DFT results

## Cl$_3$K$_2$Tl (001) [Immm], 20.0 Å film
HISS results
calculated band gap: 4.97 eV